{"formula": "ZnRa₂TeO₆", "sg": "Fm3̄m, cubic", "xc": "r2SCAN", "calculated width of the largest electronic gap close to EF [eV]": 1.161, "calculated ε(lowest unoccupied) − ε(highest occupied) [eV]": 1.161}
{"formula": "CuNaKAs", "sg": "P2₁/m, monoclinic", "xc": "Hartree-Fock", "calculated width of the largest electronic gap close to EF [eV]": 6.854, "calculated ε(lowest unoccupied) − ε(highest occupied) [eV]": 6.854}
{"formula": "SiO₂", "sg": "P1, triclinic", "case": "substitutional Br on the O site (site 3 of 8), 1 out of 32", "xc": "r²SCANh", "remark": "doubtful", "calculated width of the largest electronic gap close to EF [eV]": 3.334, "observed": "undoped SiO2 (phase not stated): band gap 8.6 eV"}
{"formula": "Sn₂Zn₃MgO₈", "sg": "C2/m, monoclinic", "xc": "r²SCAN+D3(BJ)", "calculated width of the largest electronic gap close to EF [eV]": 1.871, "calculated ε(lowest unoccupied) − ε(highest occupied) [eV]": 1.871}